SevenNet-l3i5 (machine-learned potential) predicts that tetragonal Cr₄Ta₅ (space group I4/mmm) (-1% (110) biaxial strain) has an elastic strain energy of 1.913 meV per atom and a mean in-plane normal stress in the tension-positive convention of -2.053 GPa. r2SCAN predicts that tetragonal In₅RhSc (space group P4/mmm) has a reflectance at 589 nm of 58.91 %, a refractive index n (λ = 589 nm) of 3.185, a k at 589 nm of 3.673, a refractive index n (λ = 193 nm) of 0.824 and a k at 193 nm of 2.304. HSE06 predicts that monoclinic VHfSi₄C₆ (space group Cm) (remark: doubtful) has a computed band gap of 1.01 eV. OFR2 predicts that tetragonal Al₅Co₄Hf (space group P4/mmm) has a V/N of 12.5 A^3/atom.